Nb6MoNi5 (Immm) was studied in DFT-PBEsol, where its DOS within ~0.4 eV of E_F equals 1.148 states/eV per atom.